Calculations on PaTi2O6 [P-31m] with HSE06 yield a calculated band gap of 1.30 eV.

With r2SCAN, we obtain for monoclinic Rh2PdTe4 [C2/m] an unscreened Drude plasma energy of 3.68 eV, a lowest principal unscreened plasma frequency of 2.85 eV, a lowest plasmon energy of 18.75 eV, a quasi-static Q_LSPR (−ε1/ε2) at 633 nm of 0.29, an αs (opaque sample) of 43 % and a T_lum (film thickness 10 nm) of 29 %.

With r2SCAN, we obtain for orthorhombic Pt6Ni5As [Immm] an absolute value of the spin moment μS at the Pt site (SOC included) of 0.26 Bohr magnetons and a total ms (with SOC) of 5.73 μB per formula unit.

With r2SCAN, we obtain for tetragonal ZnAu2AgMg2Sc2 [P-4m2] a distance between the nearest scandium and gold atoms of 2.85 Å, a distance between the nearest scandium and zinc atoms of 2.85 Å, a distance between the nearest magnesium and silver atoms of 2.87 Å and a distance between the nearest magnesium and gold atoms of 2.87 Å.